a shorted capacitor of polar (Pca21) HfO2 (111) between Ru(0001) electrodes, 6 cation planes thick, hcp Ru strained to fit the film, abrupt single-domain model, polarization counted from cubic fluorite, with 1/2 O added for each outermost cation at its top interface, polarized toward the top interface
functional: PBEsol on r2SCAN+rVV10 geometries
remark: not checked against measurements; includes any change in the interface's reconstruction
excess-oxygen formation energy at the initially stoichiometric interface (uncorrected, chemical potential set by O2 at 0 K): -3.10 eV per O added